formula; space group; system; method; remark; result
(0001) surface of β-Si3N4 bearing 6.0 NH2 and 6.0 NH per nm², after 6.0 NH2 per nm² were replaced by Cl; -; A = 1.50 nm² per surface cell; r2SCAN+rVV10; -; "mean Bader charge before the modification (surface Si bonded to 1 Cl of the added atoms) 3.22 e; mean Bader charge after the modification (surface Si bonded to 1 Cl of the added atoms) 3.18 e; mean length of the intact back bonds to N before the modification (surface Si bonded to 1 Cl of the added atoms) 1.723 Å; mean length of the intact back bonds to N after the modification (surface Si bonded to 1 Cl of the added atoms) 1.708 Å"
a-InGaZnO4 at a low density of 4.75 g/cm³; -; O atom (bonded to 2 Ga and 1 Zn at 1.89 to 1.98 Å), defect-free quenched configuration #2; r2SCAN with semicore states; "such values missed their lab check; a learned potential made the glass"; quadrupole coupling C_Q of ¹⁷O -4.44 MHz
bare m-HfO2(001) surface; -; "Cl atom (in Cl3Ti; bonded to Ti, and to 2 Hf of the surface) of reacted TiCl4 (split into Cl3Ti (on Hf and O) and Cl (on Hf)), adsorbed at a surface density of 0.95 × 10¹⁴ per cm²"; HSE06 ΔSCF on r2SCAN+rVV10 geometries; "its lab check passed, but had no case like this; the surface is metastable, as it has a lower form; other products may be lower"; core-level Cl 2p3/2 binding energy (from the vacuum level of the adsorbate-free surface, calibrated to one measured line) 205.56 eV
Si (elemental silicon); -; interstitial nitrogen (N_i), defects of charge +1, ignoring scattering from mobile carriers; r2SCAN + T-matrix and Boltzmann transport; "this method missed its lab check on dopants that give free carriers; rough, as an atom is too loosely held to be harmonic"; "lattice thermal conductivity at 300 K (1e17 defects/cm³) 164 W/(m K); lattice thermal conductivity at 300 K (1e18 defects/cm³) 159 W/(m K); lattice thermal conductivity at 300 K (1e19 defects/cm³) 133 W/(m K); lattice thermal conductivity at 300 K (1e20 defects/cm³) 71.2 W/(m K)"
clean Mo(110); -; "reaction MoCl5 → MoCl4* + Cl* at a full inhibitor layer of HCOOH (bound by HCOOH → CHO2* + ½ H2; 7.2 per nm²), 1.54 nm² slab cell, gas phase at 10 Pa"; transition-state theory on rev-vdW-DF2//r2SCAN+rVV10; "not checked against measurements; each molecule is taken to wait as the bound ion; the adsorbed precursor is ionized, so this holds only at about one per cell; the inhibitors move aside, over an unknown barrier; with estimated vibrations"; log10 of the rate constant of the reaction from the adsorbed state in s⁻¹ (400 °C) -5.0
gaseous IrF3(NH2); -; name: amidotrifluoroiridium; ωB97M-V//ωB97X-D3(BJ); -; electronic energy of the doublet relative to the quartet 0.25 eV
adsorbed CHC(O)O on Cu(111); -; -; optB88-vdW//rev-vdW-DF2; the same calculation in rev-vdW-DF2 missed its lab check; formation energy (against CH4(g), H2O(g) and H2(g)) 4.13 eV
gas-phase reaction Zr(iPr)(OMe)3 → Zr(OMe)3 + iPr; -; -; a collision-limit estimate on ωB97M(2)//PBE0-D3(BJ); not checked against measurements; "log10 of an upper bound on the high-pressure rate constant in s⁻¹ (200 °C) -8.6; log10 of an upper bound on the high-pressure rate constant in s⁻¹ (300 °C) -3.5; log10 of an upper bound on the high-pressure rate constant in s⁻¹ (400 °C) 0.0"
amorphous SiBCN with 8 at.% H (Si28B24N54C8H10 model); -; reaction B-N + HF → B-F + H-N of one molecule with one B-N bond, at one 1.46 Å bond picked as typical, with the attacked B bonded to 3 N, and the leaving N to 1 B and 2 Si at angles of 81° and 83° to the bond, in the product; r2SCAN+rVV10; "the glass is a bond-switching model; other bonds change too"; "Bader charge of the attacked B 2.33 e; Bader charge of the leaving N -2.06 e; Bader charge of the molecule's F -0.87 e; Bader charge of the transferred H 0.49 e"
atomic C adsorbed on Si-terminated IrSi(011) (axes b < a < c); -; lateral cell area: 1.57 nm²; rev-vdW-DF2; not checked against measurements; "mean formation energy per adsorbate (0.6 per nm², against CH4(g) and H2(g)) 2.89 eV; mean formation energy per adsorbate (2.5 per nm², against CH4(g) and H2(g)) 2.81 eV"
4H-carborundum; -; lithium incorporated on the carbon sublattice (Li_C), 4H, [Li_C(k)] = 1×10²⁰ cm⁻³, q = -1, Li atom relaxed off-site, akin to an interstitial–vacancy complex, electron–phonon scattering not included; HSE06 (partly with r2SCAN force constants) + T-matrix and Boltzmann transport; "the same calculation in r2SCAN missed its lab check on dopants that give free carriers; the defect's scattering is probably a little low; from a small supercell, whose images affect the defect strongly"; "mean phonon-defect scattering rate (2 THz) 0.39 ns⁻¹; mean phonon-defect scattering rate (3 THz) 2.1 ns⁻¹; mean phonon-defect scattering rate (4 THz) 7.7 ns⁻¹; mean phonon-defect scattering rate (6 THz) 85 ns⁻¹; mean phonon-defect scattering rate (8 THz) 200 ns⁻¹; mean phonon-defect scattering rate (12 THz) 200 ns⁻¹"
a-InGaZnO (In:Ga:Zn = 5:1:3); -; "Ga atom (bonded to 4 O; 2.59 Å from the defect) at interstitial H (charge -1; as a hydroxyl; nearest metals Ga at 2.4 Å, Ga at 2.6 Å, Zn at 2.6 Å, In at 2.7 Å and In at 2.8 Å)"; r²SCAN; "such values missed their lab check; a learned potential made the glass; it may ionize in a larger cell; metals trap two of the electrons, and in HSE06 such forms are almost never as stable as charge +1; includes a lasting rearrangement of the glass"; "quadrupole coupling C_Q of ⁷¹Ga 15.0 MHz; field-gradient asymmetry η 0.67"
loss of one O atom from adsorbed CH3C(CH)O to the Al/Rh-terminated RhAl(110) surface, leaving CH3CCH* and O*; -; -; r2SCAN+rVV10//rev-vdW-DF2; not checked against measurements; reaction energy (each species adsorbed separately) -0.64 eV
a shorted capacitor of wurtzite GaN (0001) between W-ended WN(0001) electrodes; -; 8 cation planes thick, NiAs-type WN strained to fit the film, single domain, at the interface that the polarization points away from; r2SCAN+rVV10; "not checked against measurements; an interface reacted"; "distance from the film's outermost cations to the electrode's first plane 2.67 Å; buckling of the electrode's first plane 0.03 Å; Bader charge of the nearer half of the electrode 4.66 e/nm²; mean Bader charge of the film's outermost N -1.57 e; greatest height of the film's N beyond its outermost cations 0.85 Å"
low quartz (silicon dioxide); -; pair made of an oxygen monovacancy and aluminum incorporated on the silicon sublattice (V_O–Al_Si), charge +1, atom: Al with 3 O at 1.65 to 1.68 Å, part of the defect; PBEsol ΔSCF on r2SCAN geometries; "such values missed their lab check, which had only other elements; an unsure alignment"; core-level Al 2p binding-energy shift (relative to Al on Si's site at charge -1) 3.08 eV
clean Co(0001); -; ordered monolayer of the thiol C11H24OS (R-SH → RS* + ½ H2, R = 11-hydroxyundecyl), 4.76 molecules per square nanometre, with 1 in the computational cell; BEEF-vdW on rev-vdW-DF2 geometries; not checked against measurements; "reaction energy per molecule (from the uncoated surface and the gas, negative if favourable) -1.89 eV; work function of the uncoated surface 5.14 eV"
Ge•(Si₂Ge) dangling bond near the relaxed Si0.5Ge0.5(001)/SiO2 boundary; -; 0.9 Å into the Si0.5Ge0.5 from interface 1, total charge 0, reaction: Ge• + HF → Ge-F + H; HISS; "one path at one site in one model; the released atom ends up bonded, not free; the products have a lower arrangement; not checked against measurements"; "reverse barrier 1.05 eV; reaction energy (final less initial state) 0.48 eV"
NiSi (nickel monosilicide); No. 62; MnP prototype, b < a < c setting, [101] tensile loading, other stresses relaxed to zero; r²SCAN; not well converged with the k-mesh, so an early peak may not be real; "true tensile stress (at 1% tensile strain) 1.76 GPa; true tensile stress (at 2.5% tensile strain) 4.31 GPa; true tensile stress (at 3.1% tensile strain) 5.44 GPa; true tensile stress (at 3.8% tensile strain) 6.16 GPa"
MoI4 bound to the silicon-terminated (10-11) face of hexagonal-phase MoSi2; -; -; rev-vdW-DF2; "this method missed its lab check; the surface itself rearranges"; "adsorption energy (negative if bound) -3.66 eV; formation energy (against Mo(s), HI(g) and H2(g)) -4.60 eV"
bixbyite In2O3; Ia-3; Sn on In's site next to a vacancy of In, charge -1, spin 1/2, on the In site with 6 O at a mean 2.18 Å and the In site with 6 O at a mean 2.19 Å, about C1 symmetry, nucleus: O with 4 In at 2.17 to 2.26 Å, 2.73 Å from the atom with the most spin; DD-PBE0 on HSE06 geometries; this charge is never the stable one; "isotropic ¹⁷O hyperfine coupling a -4.45 MHz; axial ¹⁷O hyperfine coupling b (A∥ = a + 2b) -8.82 MHz; quadrupole coupling eQVzz/h of ¹⁷O 1.98 MHz; net spin on the atom (in its Voronoi cell) 0.047 electrons"
GeH4 over Ru(0001) partly covered by a (2×2) O adlayer of one-quarter monolayer in hcp threefold hollows; -; coverage 0.99 per nm², reacted: split into GeH3 (on Ru) and H (on Ru), 1 Ge-H bond opened; r2SCAN+rVV10; not checked against measurements; reactive adsorption energy from the gas (negative if exothermic) -2.05 eV
gaseous InH2(NEt2); -; -; PBE0-D3(BJ); -; "dipole moment 0.55 D; HOMO energy -5.97 eV; theoretical HOMO-LUMO gap 4.77 eV; zero-point energy 394.7 kJ/mol; standard entropy at 298 K 404 J/(mol K); harmonic wavenumber of the strongest infrared band 1827 cm-1"
gaseous PO(OMe)2; -; name: dimethoxooxophosphorus; ωB97M-V without VV10//ωB97X-D3(BJ); -; dipole moment 1.40 D
single Al atom on S-deficient freestanding monolayer GaS, one S atom removed from the top surface; -; -; HSE06+rVV10 on r2SCAN+rVV10 geometries; the same calculation in r2SCAN+rVV10 missed its lab check; "energy relative to the free atom (at the transition state for passing through) -0.11 eV; energy relative to an adatom on the pristine sheet (at the transition state for passing through) 0.78 eV"